formula & symmetry & case & theory & Bader charge of the Sr atom (defect charge -1) [e] \\
\hline
Al7BN8 & Cm & Sr on B's site, an ordered alloy & r²SCAN & 1.41 \\